DFT results

According to HSE, a nitrogen interstitial in alpha-Al₂O₃ (net spin 0 μB at charge +3 and 1 μB at charge +2) (remark: the same atoms are lower as another defect) has a ΔQ in the one-dimensional configuration coordinate diagram (+3/+2) of 3.94 amu^½ Å and a max. atomic displacement, +3/+2 of 0.56 Å.
At the level of a collision-limit estimate on ωB97M(2)//PBE0-D3(BJ), the gas-phase reaction [AlMe2(OMe)]2 → 2 AlMe2(OMe) (remark: not checked against measurements) shows a log10 of the upper-bound first-order rate constant (s⁻¹) in the high-pressure limit at 200 °C of -5.7, a log10 of the upper-bound first-order rate constant (s⁻¹) in the high-pressure limit at 300 °C of -1.1 and a log10 of the upper-bound first-order rate constant (s⁻¹) in the high-pressure limit at 400 °C of 2.1.
At the DD-PBE0 on HSE06 geometries level, an oxygen vacancy complexed with gallium at the hafnium position in ordered Hf₀.₅Zr₀.₅O₂ (Pc) (polar orthorhombic phase, Hf and Zr in alternate (001) planes, charge +2, spin 1/2, on the O site with 2 Hf and 1 Zr at a mean 2.11 Å, about C1 symmetry, nucleus: Ga with 5 O at 1.88 to 2.12 Å, part of the defect, 2.01 Å from the atom with the most spin) (remark: the sign means little, as η is near 1) shows a ⁶⁹Ga quadrupolar coupling constant C_Q of 18.6 MHz.
At the optB88-vdW//rev-vdW-DF2 level, the reaction Rh(cod)(Cp)* → Rh(cyclo[CH2CH2CHCHCH2CHCHCH])(Cp)* + H* on Rh(211) precovered with 7.9 NH per nm² (1.78 nm² cell, cod: 1,5-cyclooctadiene) (remark: the same calculation in rev-vdW-DF2 missed its lab check on clean surfaces' barriers) shows a forward activation barrier from the adsorbed reactant of 1.32 eV.
According to r²SCAN ΔSCF on r²SCAN+rVV10 geometries, a Si atom (in SiH2; bonded to 2 H, and to 2 Al of the surface) of the adsorbed product of the step SiH3* → SiH2* + H* (earlier: SiH4 dissociates at its bond to H) on clean Al(111) surface (coverage 0.91 per nm²) (remark: not checked against measurements; the product may have lower forms) has a shift in Si 2p3/2 core ionisation energy (binding energy plus adsorbate-free surface work function) relative to silicon attached to 4 H in SiH₄ gas of -4.23 eV, an initial-state Si 2p3/2 binding energy shift (vs. Si bound to 4 H in gaseous SiH₄, work function of the adsorbate-free surface added) of -0.24 eV and a final-state (FS) term of the Si 2p3/2 CLS (ref. Si bound to 4 H in SiH₄ gas, adsorbate-free surface WF added) of -3.99 eV.
According to r²SCAN+rVV10, the reaction MoCl5 → MoCl4* + Cl* (dissociative adsorption) on Ag(111) clean surface (1.15 nm² cell) has a net charge of the reacting Mo atom from Bader analysis of the transition state of 1.54 e and a net charge of the reacting Cl atom from Bader analysis of the transition state of -0.55 e.
According to r²SCAN molecular dynamics, the recoil ejection of S from the surface of (111)-oriented copper with 1.5 × 10¹⁴ sulfur atoms/cm² added to its bare surface (kick along the outward normal to the S atom, which has 3 S-Cu bonds to the surface and is outermost, 0.66 nm² cell at 0 K) (remark: not checked against measurements) has an estimated residual outward kinetic energy of S after escape, for a recoil energy of 5.005 eV of 0.08 eV and an estimated residual outward kinetic energy of S after escape, for a recoil energy of 6.726 eV of 1.97 eV.
According to r²SCAN-D4/SMD//B3LYP-D4 with no outer waters, the aqueous conversion of [Hf(C4H4O4)(OH)2(H2O)2] (octahedral, singlet, ligand bound by 2 carboxyl O) to [Hf(C4H5O4)(OH)3(H2O)2] (octahedral, singlet, ligand bound by 1 carboxyl O, protonated at carboxyl O) (balanced by liquid water; ligand, in any protonation state: succinate) (remark: not checked against measurements) has a standard Gibbs free energy change at 25 °C of 2.6 kJ/mol.
At the LDA on PBEsol geometries level, Sb randomly substituted for Al in tetragonal CuAl₂ (I4/mcm) (11.9 per 100 lattice sites, or 18% of the Al sites) (remark: not fully relaxed) shows a N(E_F) of 0.28 states/(eV atom).
According to HSE, a Si vacancy with added 3 H near the interface of SiO₂ on Si(001) (model 2) (2.7 Å into the Si from interface 1) (remark: one site in one model; shallow levels aren't counted; includes a wider rearrangement of the stack) has a stable defect charge at E_F − E_V = 0, with E_V that of Si of 1 e and a stable charge state at the Si CBM of 0.00 e.
At the r²SCAN level, hexagonal ZnO (P6₃mc) (wurtzite structure, under a constant hydrostatic pressure of 4 GPa, in shear on (0001) along [1-100], other stresses relaxed, stress and strain counted from the hydrostatic state) (remark: on a coarse k-mesh that may miss the band edges) shows an E_g at σ_max(r2SCAN) of 1.14 eV.
At the ωB97X-D3(BJ) level, the gas-phase proton-transfer reaction Hf(CH₃O)₃(OH) + H₂O → Hf(CH₃O)₂(OH)₂ + CH₃OH shows a S(products) − S(reactants) at 298 K and 1 bar of 26.5 J/(mol K) and a reaction zero-point energy change ΔE_ZPE of 1.9 kJ/mol.
At the rev-vdW-DF2 level, the saddle point for O migration into the Si-terminated (021) surface of ZrSi₂ (axes c < a < b, the most weakly bound atom of an adsorbed layer of 9.8 O atoms/nm² (6 per cell), with the others left on the surface, between its most stable site on the surface and that up to 2.58 Å deep) (remark: magnetic, but relaxed without spin) shows a height of O relative to the top atomic plane of the clean surface of -0.23 Å, a shortest O–Si distance of 1.67 Å, a shortest O–Zr distance of 2.04 Å, a shortest distance from this oxygen atom to another oxygen atom of the layer of 2.60 Å and a Bader net atomic charge Q(O) of -1.40 e.
At the r²SCAN level, an oxygen vacancy complexed with nitrogen at the oxygen position in c-In₂O₃ (net spin 1 μB at charge +2 and 0 μB at charge +1, in a metastable form at charge +1) (remark: one charge is never the lowest (negative U); such barriers missed their lab check, and real ones can be far lower) shows a classical barrier to electron trapping by the defect in charge state +2, from configuration-coordinate curves of 0.02 eV and a Marcus barrier for conduction-band electron capture by the +2 charge state of 0.03 eV.
At the r²SCAN level, an O atom (bonded to 4 In at 2.15 to 2.18 Å) in a-InGaZnO (In:Ga:Zn = 4:1:1) (defect-free, quenched sample 6) (remark: such values missed their lab check; a learned potential made the glass) shows a ¹⁷O quadrupolar coupling constant C_Q of 2.34 MHz and an EFG tensor asymmetry of 0.78.
According to harmonic transition-state theory on optB88-vdW//rev-vdW-DF2, the elementary step cyclo[CH₂CH₂CHCHCH₂CHCHCH]* → cyclo[CH₂CH₂CHCHCHCHCHCH]* + H* on η2-phase CuAl(001) with mixed Al/Cu termination (lattice setting b < c < a) (remark: the same calculation in rev-vdW-DF2 missed its lab check on barriers) has a base-10 logarithm of the forward reaction rate constant in s⁻¹ at 200 °C of 4.5, a base-10 logarithm of the forward reaction rate constant in s⁻¹ at 300 °C of 6.1, a base-10 logarithm of the forward reaction rate constant in s⁻¹ at 400 °C of 7.3 and a base-10 logarithm of the per-site reverse rate constant in s⁻¹ at 300 °C and unit coverages of 3.5.
According to B2GP-PLYP-D3(BJ)//ωB97X-D3(BJ), the gas-phase dissociative electron attachment e⁻ + P(NEt2)2(OH) → P(NEt2)(OH)⁻ + NEt2 (remark: not checked against measurements) has a thermodynamic threshold energy at 0 K of 2.53 eV.
According to r²SCAN, substitutional Mn on the Al site at the Σ7(321)[1̄11] symmetric tilt grain boundary in CsCl-type RuAl (3.0 solute atoms per nm²) (remark: the solute's site lies off the boundary plane) has a shortest Mn-Ru contact of 2.50 Å, a shortest Mn-Al contact of 2.72 Å, a Bader-analysis charge state of the manganese solute (negative = electrons gained) of 0.64 e, a Δδ_n (normal expansion, relative to clean GB) of -0.03 Å and a Mn solute magnetic moment of 3.22 Bohr magnetons.
At the PBEsol on r²SCAN geometries level, germanium diffusion by exchange with a vacancy in hexagonal V₂AlC (P6₃/mmc) (on Al's site, paired with a vacancy of Al) (remark: not checked against measurements) shows a solute–vacancy binding enthalpy at 0 K (positive when the pair is bound) of 0.24 eV.
According to B3LYP-D4/C-PCM, F⁻-mediated splitting of Si(OH)₂F-OSiH₃ (SiO₂ model cluster) at its Si–O bond under aqueous conditions (4 further explicit waters, etchant at 1 mol/L, associative path) (remark: this method missed its lab check) has an increase in Gibbs energy at 25 °C across the pair of points setting the barrier in ωB97M-V of 51.0 kJ/mol.
According to HSE, fluorine at the oxygen position complexed with beryllium at the gallium position in β-Ga₂O₃ (in its lowest form at each charge) (remark: the supercell may bias an open shell's anisotropy; not checked against measurements) has a gradient of formation energy against tensile biaxial strain, (001) plane, charge +1, p-type limit (E_F at VBM) of 35 meV/% and a formation energy change per unit tensile strain under [100] uniaxial stress, q = +1, E_F at the valence band maximum of -10 meV/%.
According to r²SCAN with half a core hole, an O atom (of a hydroxyl; neighbours Ga at 1.86 Å (which has 4 O), Ga at 1.88 Å (5 O); H at 0.994 Å; 0.99 Å from the defect) at interstitial H (charge +1; as a hydroxyl; nearest metals Ga at 2.5 Å, Ga at 2.6 Å, Ga at 2.8 Å, Ga at 2.9 Å and In at 3.1 Å) in amorphous In-Ga oxide (In:Ga = 1:2) (1 eV broadening, energy scale calibrated to ZnO's measured peak) (remark: such values missed their lab check; a learned potential made the glass; includes a lasting rearrangement of the glass) has a rising-edge energy at 0.25 Mb in the O K-edge absorption spectrum of 534.71 eV, a center of mass of the O K-edge XAS spectrum between 528 and 548 eV of 540.73 eV, an energy position of peak 1 of 3 in the O K-edge X-ray absorption near-edge structure of 536.6 eV, an E_peak (O K-edge XAS, 2nd of 3 peaks) of 539.8 eV and an oxygen K-edge NEXAFS peak position (3rd peak out of 3) of 541.9 eV.
At the optB88-vdW//rev-vdW-DF2 level, SiH₃CH₃(ads) → SiH₂CH₃(ads) + H(ads) on MoSi₂(112) (tetragonal, Si termination, Br precoverage 6.5 nm⁻²) (1.24 nm² cell) (remark: the same calculation in rev-vdW-DF2 missed its lab check on clean surfaces' barriers; the layer has a lower arrangement that the search missed; the surface itself rearranges; the layer rearranges into a higher form than its reference, and a lower one may exist; it binds differently on the clean surface) shows a transition-state destabilization relative to the clean surface, both energies referenced to the gas (positive = less stable) of 0.83 eV.
According to r²SCAN, an additional silicon atom in the amorphous Ta₄₀W₃₅Si₂₅ matrix (relaxed from the largest voids, mean over sites) (remark: this method missed its lab check; a learned potential made the glass; the glass settled further at some sites; single hops understate the barrier to diffusion) has a lowest single-hop migration barrier of 1.12 eV and a solution energy at the transition state of the lowest-barrier hop (bulk Si reference) of 1.20 eV.